| compound | symmetry | system | functional | remark | result |
|---|---|---|---|---|---|
| heavily Se-doped In2O3 (Ia-3) with 3.12% substitution on the In sublattice (9.5×10²⁰ cm⁻³) | - | periodic neutral impurity centers of point group 1, first coordination shell of 6 O, pristine r2SCAN lattice vectors, non-SOC calculation | TASK on r²SCAN geometries | not checked against measurements; another form is close in energy, and other methods may prefer it; one dopant per cell can't show mixed charge states | n/N_D 1 |
| wurtzite GaN | P63mc | B on Ga's site next to Ca on Ga's site, charge 0, spin 1/2, about Cs symmetry, nucleus: N with 3 Ga at 1.96 Å, with the most spin | r²SCAN on HSE06 geometries | - | ¹⁴N NQCC 4.00 MHz; N↑ − N↓ in the atom's Voronoi cell 0.794 electrons |
| H_i in the interfacial region of SiO2 on Ge(001) | - | within amorphous SiO2, 2.4 Å off interface 2, attached to 1 O in charge state q = +1, to 1 H in charge state q = -1 | HISS | one site in one model; a metastable level in HSE06; the defect moves or rebonds away from this site; the same calculation in HSE06 missed its lab check | ε(0/-1) − E_VBM, Ge 0.12 eV |
| Q³ α-cristobalite SiO2(101) surface (4.9 SiOH nm⁻²) | - | band of the bend of OH bonded to Si (mixed with the Si-O stretch of OH bonded to Si; motion of the slab's own bonds; the lower in wavenumber of 2 such; one mode per cell) at the reacting site before the step O-MoCl4* + H2O → O-MoCl3(OH)* + HCl (earlier: MoCl5 binds at O-H and loses Cl as HCl), 1.6 nm² surface cell | PBEsol | such values missed their lab check in r2SCAN+rVV10 | harmonic frequency 887 cm⁻¹ |
| amorphous In-Ga-Zn-O (In:Ga:Zn = 2:3:1) | - | O atom (bonded to 2 Ga and 1 Zn; 3.31 Å from the defect) at an O vacancy (charge +2; the missing O was bonded to 2 Ga and 1 Zn; nearest metals Zn at 2.2 Å, In at 2.5 Å, Ga at 2.7 Å, Ga at 3.0 Å and Zn at 3.2 Å) | r²SCAN | such values missed their lab check; a learned potential made the glass | C_Q (e²qQ/h) of ¹⁷O 5.72 MHz; asymmetry parameter η of the electric field gradient tensor 0.30 |
| GaSb | No. 216 | knocked-on antimony atom, PKA coordinated by 4 Ga, 144-atom supercell, 0 K, recoil about 3° off [110] and 33° from the direction to a bonded neighbor, impact parameter 0.2 Å with the Sb atom 4.3 Å ahead, single trajectory, PKA energy 15.7 eV | r²SCAN molecular dynamics | - | kinetic energy of the primary knock-on atom at 864.79 fs 0.26 eV; kinetic energy of the primary knock-on atom at 1292.29 fs 0.09 eV |
| MgZn3Se4 | No. 215 | Al replacing Zn, ordered phase of the alloy | HSE06 | - | nearest-neighbor Al-Se distance (charge state +1) 2.41 Å; distance of the Al atom from the lattice site, charge +1 0.01 Å |
| In on As's site near the interface of HfO2 on In-terminated InAs(001) | - | 5.0 Å into the InAs from interface 2, the lower cation-terminated (001) face of InAs against HfO2, at a site bonded to 4 In | HSE06 | one site in one model; includes a wider rearrangement of the stack; its depth differs with its charge; this method missed its lab check | effective correlation energy U_eff at charge state +3 -0.26 eV |
| single interstitial Ir atom in a-SiOCN:H with 11% H | - | ground-state site in each structural model, averaged over models | DD-PBE0 on r²SCAN geometries | not checked against measurements; the glass is a bond-switching model | double donor level (+2/+1) above E_v 1.42 eV; donor level (+1/0) above E_v 2.78 eV; acceptor ionization energy (0/-1) 4.28 eV |
| hexagonal CdS | - | Ca replacing Cd | DD-RSH-CAM | a charge may not be stable; a further charge may be stable | most positive thermodynamically stable charge state 2 e; lowest value of q among the stable charge states 0.00 e |
| 4H-polytype SiC(11-20) otherwise covered by H | - | reaction H(g) + CH3* → CH4(g) (abstraction by a radical) at a surface Si atom, with an H-terminated C neighbour, 1.07 nm² supercell | RPBE//r²SCAN+rVV10 | r2SCAN+rVV10 missed its lab check on barriers | surface reaction barrier from the adsorbed reactant, E_act 0.70 eV; energy of the transition state above the separated reactants 0.74 eV; reverse activation barrier measured from the adsorbed final state 2.18 eV; overall activation energy, largest rise from any state to a later one, with desorption included 0.74 eV |
| otherwise clean Ge(001)-2×1 under −1.5% in-plane strain | - | reaction GeH3* → GeH2* + H* (decomposition of an adsorbed fragment; the group's H moves to a surface Ge atom that is three or more bonds from its site) at the two atoms of one dimer (Ge-GeH3 and Ge-H), 2.48 nm² supercell | HSE06-D3(BJ)//r²SCAN+rVV10 | r2SCAN+rVV10 missed its lab check on barriers; a lower path may exist | activation energy 1.33 eV; ΔE‡_rev 0.73 eV |
| Ta2C | P-3m1 | dissolved Ir, rich limits set by the pure elements or spontaneous vacancies, ignoring other compounds | optB86b-vdW on r²SCAN geometries | the same calculation in r2SCAN missed its lab check; this route is in doubt | equilibrium activation energy Q for diffusion via Ta vacancies in the Ta-rich limit, measured from its lowest-energy site 7.42 eV; activation energy for Ta-vacancy-mediated diffusion at equilibrium under C-rich conditions, referenced to the most stable site 6.42 eV |
| hydroxylated hexagonal La2O3(0001) (10.0 OH/nm²) | - | surface O atom (bonded to H and 3 La, and to Hf of the adsorbate; donating an H bond to N; 0.2 Å below the adsorbate-free surface's top heavy atom) beside the adsorbed product of the step O-Hf(NEtMe)3* + H2O → O-Hf(NEtMe)2(OH)* + HNEtMe (earlier: Hf(NEtMe)4 binds at O-H and loses NEtMe as HNEtMe), 0.83 nm⁻² coverage | PBEsol ΔSCF on r²SCAN+rVV10 geometries | its lab check passed, but had no case like this; one of several forms of this termination; the surface is metastable, as it has a lower form; the product may have lower forms; a little less sure, as it converged slowly | O 1s binding energy (referenced to the vacuum level of the adsorbate-free surface, calibrated to one measured line) 533.91 eV |
| rutile (TiO2) | - | Ir replacing Ti, spin magnetic moments of 0 and 1 μB in charge states -1 and -2, respectively | HSE06 | depends on the cell's size; from an extrapolated curve; such barriers missed their lab check, and real ones can be far lower | classical activation energy for electron capture at charge -1, from the CC diagram 0.07 eV; Marcus activation energy for electron capture by the defect in charge state -1 0.07 eV |
| thermal ALD of Ir on Ir(211) from Ir(cod)Cp, then O3 | - | doses: 10 Pa for 2 s then 100 Pa for 10 s, with 5 s purges, cod: 1,5-cyclooctadiene | a mean-field microkinetic model on rev-vdW-DF2 (worse than guessing on published processes) | this model missed its lab check; every site acts as a step edge in the model; the precursor already loosens a ligand as it lands; the model has no sink for the precursor's carbon, so any that stays limits growth; crowding rests on a rough rule; saturation is unsure, as dense layers rebuild the surface; rests on which adsorbates are assumed to crowd each other; the precursor may go on decomposing, so the real window may end far lower; the film may be impure | ALD window lower temperature limit, 50–400 °C scan 250 °C |
| saddle point for the gas-phase PtF6 + HCl → PtClF5 + HF protonolysis reaction | - | triplet PES, step 2/2 | ωB97X-D3(BJ) | - | Pt–F distance (bond broken in the reaction) 2.54 Å; MBO(Pt–F) for the bond broken during the reaction 0.16; H–Cl distance (bond broken in the reaction) 3.71 Å; MBO(H–Cl) for the bond broken during the reaction 0.00; r(Pt–Cl) for the bond made in the reaction 2.97 Å; platinum-chlorine bond order from Mayer analysis for the bond that the reaction forms 0.20 |
| reaction Rh(EtCp)(cod)* + O* → Rh(cyclo[CH2CH2CHCHCH2CHCHCH])(EtCp)* + OH* on Rh(100) | - | cod: 1,5-cyclooctadiene | harmonic transition-state theory on rev-vdW-DF2 | this method missed its lab check on barriers; an adsorbed state has a lower form, perhaps behind a barrier; a lower path, on which other bonds change too, may exist | log10 k_fwd (s⁻¹ per site, unit coverages) at 200 °C -1.2; log10 k_fwd (s⁻¹ per site, unit coverages) at 300 °C 1.3; log10 k_fwd (s⁻¹ per site, unit coverages) at 400 °C 3.0 |
| hydroxylated (-111) face of monoclinic-phase HfO2 with singly coordinated OH at 2.3 nm⁻² and bridging OH at 2.3 nm⁻² | - | band of the Hf-O stretch of O bonded to three Hf and Si (one mode per cell) at the reacting site after the step O-H* + SiCl4 → O-SiCl3* + HCl, 1.3 nm² surface cell | rev-vdW-DF2 | not checked against measurements; the product may have lower forms; less sure, as it couples to atoms that were held | surface-normal component of the infrared intensity per cell 0.1 km/mol |
| beta-Ga2O3 | - | C replacing O next to an O monovacancy, first O site 3-coordinate by Ga, mean 1.91 Å, second O site 4-coordinate by Ga, mean 2.01 Å, spin-only moments 0 μB (charge +2) and 1 μB (charge +1), charge +2 in a higher-lying local minimum | r²SCAN | one charge is never the lowest (negative U); the host also self-traps holes; such barriers missed their lab check, and real ones can be far lower | classical hole capture barrier at charge +1 from the configuration coordinate diagram 0.00 eV; Marcus barrier for hole capture in charge state +1 0.00 eV |
| CHOH on Ru(10-15) in the presence of preadsorbed EtCp (1.8 ligands/nm²) | - | supercell area of 1.69 nm² | RPBE//rev-vdW-DF2 | the same calculation in rev-vdW-DF2 missed its lab check on clean surfaces | E_form (ref. CH4(g), H2O(g), H2(g)) 1.58 eV |
| Si(CH2OH)(OH)2-OSiH3 + F⁻ Si-O bond-cleavage step in water, on a cluster model of a low-κ film or silane monolayer | - | 3 extra explicit H2O, [etchant] = 1 M, associative pathway | r²SCAN-D4/SMD//B3LYP-D4 | this method missed its lab check | Gibbs energy change ΔG for forming the prereaction complex from the separated reactants at 25 °C 2.6 kJ/mol; first transition-state free energy referenced to the reactants at infinite separation (silicon–fluorine bond formation, 25 °C) 24.7 kJ/mol; G_rel of the intermediate (adduct, 25 °C, separated reactants as reference) 14.1 kJ/mol; ΔG_TS2 relative to the free reactants (Si-O breaking, T = 25 °C) 43.2 kJ/mol; Gibbs free energy change from the separated reactants to the product complex at 25 °C 13.9 kJ/mol |
| Mo3Al | No. 223 | Cr3Si structure, under uniaxial tensile stress along [100] | r²SCAN | past the first instability in r2SCAN | lateral strain in the [010] direction at 20% elongation -3.2 %; lateral strain in the [010] direction at 22.5% elongation -3.6 %; lateral strain in the [010] direction at 25% elongation -3.9 %; lateral strain in the [010] direction at 27.5% elongation -4.1 %; lateral strain in the [010] direction at 30% elongation -4.4 %; lateral strain in the [010] direction at 32.5% elongation -4.7 % |
| initially bare Mo(100), then modified (added F: 2.5 per nm²) | - | recoil ejection of Mo from the surface, kick along the outward normal to the Mo atom, which has 9 Mo-Mo and 1 Mo-F bonds to the surface and lies 1.70 Å below the highest atom, 0.79 nm² cell at 0 K | RPBE on r²SCAN geometries | the same calculation in r2SCAN missed its lab check on differences between elements' cohesive energies | rigid dissociation energy for loss of neutral Mo (no atoms relaxed) 6.78 eV |